We ran DFT (LDA) on La6IrTe2 in P-62m (remark: doubtful: it includes the strain energy of another functional's geometry) and found that its ΔHf is -0.94 eV/atom. When GaAl4As3Sb2 (100) in I-4m2 (4.2 Å thin film) is calculated with HISS, the calculated direct gap Eg,dir is 2.291 eV. When Fe2Pt2PdMn2Ni in C2/m is calculated with DFT-r2SCAN (remark: doubtful: it relaxed to a cell whose proportions differ from the given one's by over 8%), the average volume per atom is 13.9 Å3/atom. When V_Pt^0 (next to 4 Ga and 8 Pt) in TiPt6Ga in P4/mmm (32-atom supercell) is calculated with HLE17, the density of states within about 0.4 eV of the Fermi energy is 0.522 states/eV per atom. We ran DFT-PBEsol on AuCu5Sn6 (11-20) in P-31m (10.8 Å thin film) and found that its vacuum work function is 4.37 eV. We ran DFT-HSE06 on Zr3IrGa5 (10-10) in P-62m (17.2 Å thin film) (remark: doubtful: it includes the strain energy of another functional's geometry) and found that its surface energy is 1.53 J m-2. When a sheet of NbSe2Cl2 in P-1 (1 layer) is calculated with HSE12, the valence band maximum below the vacuum level is 6.11 eV. When Y2Pd4Sn (10-11) in R-3m (7.7 Å thin film) is calculated with TM, the calculated band-gap energy is 0.00 eV.